First-principles data

[HSE12] MgScIr2Ga2(11-20) surface in P-3m1, d_slab = 4.3 Å (remark: doubtful: it includes the strain energy of another functional's geometry): surface energy = 1.67 J/m²
[HSE06] MgPt2 in I41/amd, Zn at the Mg position (Zn_Mg), 1 in every 8 substituted: density of states within about 0.4 eV of the Fermi level = 0.316 states/eV per atom
[HSE06@PBE] MgBe3Te4 in P-43m: theoretical band gap = 2.80 eV
[r2SCAN] InGa6PN3Sb3 in Cm: theoretical band gap = 0.00 eV
[r2SCAN] CoNiCu(110) surface in P4mm, d_slab = 6.9 Å: net magnetic moment = 0.86 μB per atom
[HSE06] ordered Hf0.5Ti2.5VN2 in Pm, neutral Ti-site vacancy (v_Ti) (site 3 of 5), 36-atom simulation cell, with respect to the elemental phases (remark: doubtful: it includes the strain energy of another functional's geometry): formation energy = 3.89 eV
[r2SCAN] post-perovskite NaCoF3(110) surface, d_slab = 8.5 Å: surface energy = 0.74 J/m²
[PBEsol] Cu2SnSeTe2 in Cmc21: volume = 26.3 Å³ per atom
[HSE06] V5Cu in Cmmm: theoretical band gap = 0.00 eV
[PBEsol] Ca4La in R-3m, neutral La vacancy, 35-atom cell, Ca-rich: formation energy = 1.39 eV
[BEEF-vdW] ZnSn2 in Fm-3m, Li at the Zn position (Li_Zn), 1 in every 8 substituted (remark: doubtful): density of states within about 0.4 eV of the Fermi level = 0.367 states/eV per atom
[HSE06] ordered Zr0.5Ti0.5O2(100) surface in P-421m, d_slab = 4.7 Å: ionization potential = 8.84 eV
[LDA] La2PtAuZn4 in Amm2, Cu at the Pt position (Cu_Pt), 1 in every 4 substituted: density of states within about 0.4 eV of the Fermi level = 0.581 states/eV per atom
[MACE-MPA-0 (machine-learned potential)] BaSr2Lu2O5Te in I4mm: volume = 19.7 Å³ per atom
[BLYP] MoWRh4 in P-1: density of states within about 0.4 eV of the Fermi level = 0.773 states/eV per atom
[PBEsol] TiAu2Zn2 in Cmcm: bulk modulus = 143 GPa
[EAM (force field)] W2Pd3Pt3 in C222: highest zone-centre vibration of the computed cell = 193.8 cm⁻¹, energy of mixing from WPd3 and WPt3 in the I4/mmm structure = -9.748 meV/atom
[r2SCAN+SOC] HfCoSi in Pnma, Ag substituting for Hf, 1 in 8 (remark: doubtful: it includes the strain energy of another functional's geometry): substitution energy = 2.85 eV
[WC] CaMnRuSi2 in I-4m2, Ge at the Si position (Ge_Si), 1 in every 10 substituted: density of states within about 0.4 eV of the Fermi level = 0.518 states/eV per atom, spin polarisation near the Fermi level = -9.24 %, net spin moment of the cell = 12.5 μB, largest spin moment on one atom = 2.642 μB
[AM05+U] Sr2PdSn3 in Fmmm: density of states within about 0.4 eV of the Fermi level = 0.453 states/eV per atom
[r2SCAN] CsRb3RhO4 in Cm (remark: doubtful): hole mass (harmonic mean over directions) = 4.929 m_e
[LDA] TiMo3 in Cmmm, (010) surface, 9.0 Å film: work function = 4.99 eV
[PBEsol] TiVO4 in Pca21, Sb at the vanadium position (Sb_V), 1 in every 8 substituted (remark: doubtful: the cell isn't fully relaxed): net spin moment of the cell = 8 μB, largest spin moment on one atom = 0.906 μB
[r2SCAN+SOC] Ba4Mg5La in P4/mmm, (110) surface, 5.9 Å film (remark: doubtful: it includes the strain energy of another functional's geometry): surface energy = 0.47 J/m²